Simulation summary

[Fe(CN)(H₂O)₅]⁺(aq), octahedral, quintet, ligand bound by 1 C; ligand, in any protonation state: cyanide; ωB97M-V/SMD//B3LYP-D4 with no outer waters; intrinsic atomic orbital charge on Fe: 1.40 e; intrinsic atomic orbital charge on the CN ligand: -0.82 e; mean intrinsic atomic orbital charge per water ligand: 0.08 e; intrinsic atomic orbital charge on the most positive H: 0.435 e; spin population on Fe: 3.79
GaAs(110), with one OH on each top Ga and one H on each top As, etch step *Ga + *OH + HF(g) + HF(g) → *Ga-F + HF(g) + H2O(g) (HF turning OH into H2O, with a second HF as the proton's relay), 1.35 nm² slab cell; HSE06-D3(BJ)//r2SCAN+rVV10 (remark: not checked against measurements; the surface is metastable, as it has a lower form); activation barrier (from the adsorbed state): 0.19 eV; transition-state energy (relative to the separated reactants): -1.18 eV; reverse barrier (from the adsorbed products): 0.23 eV; overall barrier (largest rise from any state to a later one, desorption included): 1.07 eV
non-crystalline In–Ga–Zn oxide with [In]:[Ga]:[Zn] = 3:1:2, O atom (bonded to 2 In and 1 Ga; to 3 In and 1 Ga without the defect; 2.90 Å from the defect) at an O vacancy holding one H (charge +1; as H on metal; the missing O was bonded to 2 In, 1 Ga and 1 Zn; nearest metals Zn at 1.8 Å, In at 2.0 Å, In at 2.1 Å, Ga at 2.8 Å and Ga at 3.5 Å); r²SCAN (remark: not checked against measurements; a learned potential made the glass; without the cell's charged background, about 0.2 eV higher per unit of positive charge; with the core hole its sign may differ); initial-state O 1s binding-energy shift (relative to its element's mean in the defect-free film): -0.33 eV; initial-state O 1s binding-energy shift (relative to the same atom without the defect): -0.09 eV
gas-phase dissociative ionization e⁻ + ZnMe(CF3) → ZnMe + CF3⁺ + 2 e⁻; r2SCAN-D4//ωB97X-D3(BJ) (remark: not checked against measurements); thermochemical threshold energy at 0 K: 12.11 eV
Pd solute at the (101̄2)[12̄10] symmetrical tilt grain boundary in hcp Ru, one solute per 0.69 nm² of boundary area; RPBE (remark: the same calculation in r2SCAN missed its lab check); segregation energy from a substitutional site in bulk Ru (negative if bound) (most stable site): -0.33 eV
P42/nmc-phase Hf₀.₅Zr₀.₅O₂ whose cation sites are 3.12% Al and whose anion sites are 1.56% F, zero pressure, one Zr₁₆Hf₁₅AlO₆₃F SQS; r2SCAN+rVV10 (remark: not checked against measurements); mean optical permittivity: 4.86
Y5Ge3C (P63/mcm), r2SCAN structure; GGA-PBEsol; mean Fermi velocity: 2.16 ×10⁵ m/s
hexagonal La₂O₃, interstitial F, in the most stable geometry along its diffusion pathway; HSE (remark: not checked against measurements); relaxation volume (charge -1, Fermi level at the valence band top): 5.1 Å³; relaxation volume (charge -1, Fermi level at the conduction band bottom): 4.3 Å³
Si, Sb substitutional next to a vacancy, spin-polarized, total moment 1 μB at charge state 0 and 0 μB at charge state -1, not the lowest-energy structure but a metastable one at charge state 0; HISS (remark: the spin is unsure; may be a broken-symmetry spin state; it has rearranged away from the named sites; this method missed its lab check); transition level above valence band (0/-1): 1.22 eV; transition level below conduction band (0/-1): 0.19 eV
gaseous SiCl4(NHMe2); PBE0-D3(BJ); shortest Si-Cl distance (centre to ligand): 2.079 Å; longest Si-Cl distance (centre to ligand): 2.110 Å; Si-N distance (centre to ligand): 2.128 Å; intrinsic atomic orbital charge on the central Si: 1.11 e; Bader charge on the central Si: 2.94 e
Hf(N(CH₃)₂)(NH₃)* → Hf(NH₃)* + N(CH₃)₂* on HfN(100) (mixed Hf/N termination); harmonic transition-state theory on RPBE//rev-vdW-DF2 (remark: the program warned about an electronic state); log10 of the forward rate constant in s⁻¹ (200 °C): 0.3; log10 of the forward rate constant in s⁻¹ (300 °C): 2.5; log10 of the forward rate constant in s⁻¹ (400 °C): 4.1; log10 of the backward rate constant in s⁻¹ (300 °C, per site at unit coverages): 6.5
wurtzite-structure AlN with 16.7% of its cation sites occupied by Lu, zero pressure, one Al₄₀Lu₈N₄₈ SQS; HSE (remark: the same calculation in r2SCAN+rVV10 missed its lab check); optical permittivity perpendicular to c: 4.49; optical permittivity along c: 4.66
vacancy-compensated Sn-doped zinc-blende Zn₀.₆₇Mg₀.₃₃O (Sn on 2.08% and vacancies on 2.08% of cation sites), zero pressure, one Zn₃₀Mg₁₆SnO₄₈ SQS; HSE06 on r2SCAN+rVV10 geometries (remark: not checked against measurements); energy relative to the wurtzite phase: 43.5 meV per formula unit
gaseous Sn(OMe)⁻, triplet, anion of: methoxotin; ωB97M-V//ωB97X-D3(BJ) (remark: the singlet is spin-contaminated, so the true gap is probably about twice this); electronic energy of the singlet relative to the triplet: 0.16 eV
an isolated pair of neutral Ar and Mn atoms, lowest electronic state found, spin-unrestricted; scalar-relativistic r2SCAN; net number of unpaired spins (0.5 Å apart): 1; net number of unpaired spins (0.6 Å apart): 1; net number of unpaired spins (0.7 Å apart): 1; net number of unpaired spins (0.8 Å apart): 1; net number of unpaired spins (0.9 Å apart): 1; net number of unpaired spins (1 Å apart): 3
reaction Co(CH3CH(CH2)CH3)(tmeda)Cl* + H* → Co(tmeda)Cl* + CH3CH(CH3)CH3* on Al/Co-terminated CoAl(110), tmeda: tetramethylethylenediamine; harmonic transition-state theory on RPBE//rev-vdW-DF2 (remark: a bond is so stretched that an adsorbate may be little more than its pieces; may include the slab's own magnetism; the barrier may be far too high, as the path may not begin at the reactant's lowest pose; the path may not begin at the reactant's pose; further bonds break past the saddle); log10 of the forward rate constant in s⁻¹ (200 °C, per site at unit coverages): 3.9; log10 of the forward rate constant in s⁻¹ (300 °C, per site at unit coverages): 5.5; log10 of the forward rate constant in s⁻¹ (400 °C, per site at unit coverages): 6.7
α-cristobalite SiO₂(101) with 4.9 Q3 silanols (single Si-OH) per nm², reaction O-SiH(NMe2)2* + OH → O-Si(NMe2)2(OH)* + H (ligand's substitution by a radical; following O-H* + SiH(NMe2)3 → O-SiH(NMe2)2* + HNMe2; the grafted Si is bonded to one O of the surface), in-plane supercell area 1.63 nm²; ωB97M-V//r2SCAN+rVV10 (remark: not checked against measurements); reaction energy (from the separated reactants to the separated products): -1.64 eV; reaction energy (from the separated reactants to the separated products, at the best site found): -1.93 eV; reaction energy (from the separated reactants to the adsorbed products, before desorption): -1.61 eV; desorption energy of the gaseous product: -0.04 eV
α-Al₂O₃ (R3̄c, no. 167), C on the O site, charge +2, atom: C with 2 O at 1.54 to 1.60 Å and 3 Al at 2.02 to 2.14 Å, part of the defect; r²SCAN; Bader charge of C (ground state): -0.53 e
isolated Na⁰–Cs⁰ atom pair, lowest electronic state found, unrestricted calculation; scalar-relativistic r2SCAN; net number of unpaired spins (2 Å apart): 0.00; net number of unpaired spins (2.2 Å apart): 0.00; net number of unpaired spins (2.4 Å apart): 0.00; net number of unpaired spins (2.6 Å apart): 0.00; net number of unpaired spins (2.8 Å apart): 0.00; net number of unpaired spins (3 Å apart): 0.00
an isolated pair of neutral Al and Ga atoms, lowest electronic state found, spin-unrestricted; scalar-relativistic r2SCAN; expectation value of S² (0.5 Å apart): 0.00; expectation value of S² (0.6 Å apart): 2.01; expectation value of S² (0.7 Å apart): 0.00; expectation value of S² (0.8 Å apart): 2.01; expectation value of S² (0.9 Å apart): 2.01; expectation value of S² (1 Å apart): 2.01
AlSb (F-43m), Ti on Al's site at the intrinsic stacking fault on (111), charge +1; HSE06 on r2SCAN geometries (VASP) (remark: not checked against measurements; uncertain by about 0.005 eV from the potential step across the fault); segregation energy (on the site nearest the fault plane, negative if bound, from the side of the polar fault on which the guest's energy is lower): -0.044 eV
isolated Y⁰–Tl⁰ atom pair, lowest state found, E(AB) − E(A) − E(B); scalar-relativistic r2SCAN (remark: not checked against measurements); interaction energy (0.35 Å apart): 10663.3 eV; interaction energy (0.4 Å apart): 7352.6 eV; interaction energy (0.45 Å apart): 5154.4 eV; interaction energy (0.5 Å apart): 3676.3 eV; interaction energy (0.6 Å apart): 2013.4 eV; interaction energy (0.7 Å apart): 1184.0 eV
reaction IrCl(PF₃)₂(g) + e⁻ → Ir(PF₃)₂(g) + Cl⁻(g); PBE0-D3(BJ)//ωB97X-D3(BJ) (remark: not checked against measurements); thermochemical threshold energy at 0 K: 0.93 eV
an extra Ir atom in amorphous Ru50Ti50, relaxed from the largest voids, mean over sites; r²SCAN (remark: a learned potential made the glass); Bader charge of Ir (at the easiest hop's saddle): -1.46 e; Bader volume of Ir (at the easiest hop's saddle): 21.9 Å³; magnetic moment of Ir (at the easiest hop's saddle): 0.0 μB; distance from Ir to its nearest atom (at the easiest hop's saddle): 2.39 Å
splitting of Mo(PF₂)₂(PF₃)₂* into co-products Mo(PF₂)₂(PF₃)* and PF₃* on the (110) face of molybdenum; harmonic transition-state theory on rev-vdW-DF2 (remark: this method missed its lab check on barriers; a ligand is bound by another atom than usual; only an estimate, as no saddle converged); log10 of the backward rate constant in s⁻¹ (300 °C, per site at unit coverages): 3.7
bare Cu(111), reaction [C4H10N]* + Hf(NMe2)4 → NMe2* + [C4H10N]Hf(NMe2)3 (Hf(NMe2)4 = tetrakis(dimethylamido)hafnium) at a full inhibitor layer of butylamine (bound by BuNH2 → C4H10N* + ½ H2; 6.1 per nm²), less one molecule per cell,, 1.48 nm² cell; r2SCAN+rVV10 (remark: not checked against measurements; a higher saddle may lie on the way; an inhibitor lifts off the surface, over an unknown barrier; includes a rearrangement of the surface; the top may be a constrained point on the way into the layer); transition-state energy (relative to the separated reactants): 1.24 eV
one Ru atom on defect-free freestanding single-layer 1T-PtSe₂, relaxed adsorption geometry; r2SCAN+rVV10; Bader charge of Ru: 0.35 e; Hirshfeld moment of Ru: 1.50 μB; net spin moment: 2 μB; shortest Ru-Se distance: 2.33 Å; shortest Ru-Pt distance: 2.63 Å
(101̄4) facet of MnCl₂, reaction Mn(NH3)* + 2 Cl* → Mn vacancy + MnCl2(NH3)(g) at a top Mn atom (originally bonded to 5 Cl), 1.58 nm² slab cell; rev-vdW-DF2//r2SCAN+rVV10 (remark: not checked against measurements); desorption energy of the etch product: 2.31 eV
wurtzite-structure AlN with 6.25% cation-site occupancy by zirconium and 2.08% charge-compensating metal-site vacancies, (0001) film, -3% biaxial strain, one Al₄₄Zr₃N₄₈ SQS; GGA-PBEsol (remark: not checked against measurements); lattice constant a: 3.063 Å; lattice constant c: 5.072 Å
amorphous InGaZnO₄ (a-InGaZnO₄), O atom (bonded to 2 In, 1 Ga and 1 Zn; 2.49 Å from the defect) at an O vacancy holding two H (charge 0; as two H on metals; the missing O was bonded to 2 In, 1 Ga and 1 Zn; nearest metals Ga at 2.1 Å, In at 2.2 Å, Zn at 2.3 Å, In at 2.5 Å and Zn at 3.2 Å); r²SCAN (remark: such values missed their lab check; a learned potential made the glass); quadrupole coupling C_Q of ¹⁷O: -2.54 MHz; field-gradient asymmetry η: 0.37
indium zinc oxide (amorphous, 1 In per 1 Zn), O atom (bonded to 3 In and 1 Zn; to 2 In and 1 Zn without the defect; 3.68 Å from the defect) at interstitial H (charge +1; as a hydroxyl; nearest metals In at 2.6 Å, Zn at 2.6 Å, In at 2.7 Å, In at 2.9 Å and In at 3.0 Å); r²SCAN (remark: such values missed their lab check; a learned potential made the glass; includes a lasting rearrangement of the glass); quadrupole coupling C_Q of ¹⁷O: 2.74 MHz; field-gradient asymmetry η: 0.24
wurtzite-structure GaN with 33.3% of its cation sites occupied by Yb, single-domain, fully relaxed Ga₃₂Yb₁₆N₄₈ supercell, one special quasi-random structure; r2SCAN+rVV10 (remark: this method missed its lab check); piezoelectric constant d33: 15.6 pm/V; piezoelectric constant d31: -6.5 pm/V; piezoelectric constant d15: -4.6 pm/V; piezoelectric constant d33,f of a clamped film (along c): 8.44 pm/V